[transition-state theory on rev-vdW-DF2//r2SCAN+rVV10] amorphous Si3N4 with 4.3 NH2 and 4.3 NH per 100 Å² of surface, reaction Mo(CO)6 → MoC6O6(NH2)* (in which the surface's Si-N bond parts, with what it took from the surface in brackets) at a full inhibitor layer of CF3COOH (bound by CF3COOH + NH2* → C2O2F3* + NH3; 3.4 per nm²), 1.16 nm² cell, gas at 10 Pa (remark: not checked against measurements; its edge-sharing tetrahedra may be unusually reactive; one patch of a glass that a learned potential made; the slab has a lower form; with estimated vibrations): log10(net TOF / s⁻¹) at 150 °C, without competing reactions = -23.5, log10(net TOF / s⁻¹) at 250 °C, without competing reactions = -19.0, log10(net TOF / s⁻¹) at 350 °C, without competing reactions = -16.0
[transition-state theory on optB88-vdW//r2SCAN+rVV10] a-SiO2 with a surface OH coverage of 4.1 per nm², reaction O-H* + Ru(EtCp)2 → O-Ru(EtCp)* + EtCpH (Ru(EtCp)2 = bis(ethylcyclopentadienyl)ruthenium) at a full inhibitor layer of (diethylamino)trimethylsilane (bound by SiMe3(NEt2) + H* → SiC3H9* + C4H11N; 2.8 per nm²), less one molecule per cell,, 1.45 nm² cell, gas at 10 Pa (remark: not checked against measurements; one patch of a glass that a learned potential made; the slab has a lower form; with estimated vibrations): log10(net TOF / s⁻¹) at 150 °C, without competing reactions = -18.4, log10(net TOF / s⁻¹) at 250 °C, without competing reactions = -15.5, log10(net TOF / s⁻¹) at 350 °C, without competing reactions = -13.5
[transition-state theory on HSE06-D3(BJ)//r2SCAN+rVV10] a-Al2O3 with a surface OH coverage of 7.2 per nm², reaction O-[C4H12NSi]* + Mo(NMe2)4 → O-Mo(NMe2)3* + [C4H12NSi]NMe2 (Mo(NMe2)4 = tetrakis(dimethylamido)molybdenum) at a full inhibitor layer of bis(dimethylamino)dimethylsilane (bound by SiMe2(NMe2)2 + H* → SiC4H12N* + C2H7N; 1.8 per nm²), 1.11 nm² cell, gas at 10 Pa (remark: not checked against measurements; an unconfirmed saddle; its electronic state is in doubt; one patch of a glass that a learned potential made; the slab has a lower form; with estimated vibrations): log10(net TOF / s⁻¹) at 150 °C, without competing reactions = -32.1, log10(net TOF / s⁻¹) at 250 °C, without competing reactions = -27.0, log10(net TOF / s⁻¹) at 350 °C, without competing reactions = -23.5
[transition-state theory on rev-vdW-DF2//r2SCAN+rVV10] bare ruthenium(0001), reaction [C4H9N]H* + HfCp(NMe2)3 → [C4H9N]Hf(C5H5)(NMe2)2* + HNMe2 (HfCp(NMe2)3 = (cyclopentadienyl)tris(dimethylamido)hafnium) at a full inhibitor layer of butylamine (bound by BuNH2 → C4H10N* + ½ H2; 2.5 per nm²), 1.57 nm² cell, gas at 10 Pa (remark: not checked against measurements; an unconfirmed saddle; the separated products may be too high; with estimated vibrations): log10(net TOF / s⁻¹) at 150 °C, without competing reactions = -13.7, log10(net TOF / s⁻¹) at 250 °C, without competing reactions = -12.4, log10(net TOF / s⁻¹) at 350 °C, without competing reactions = -11.5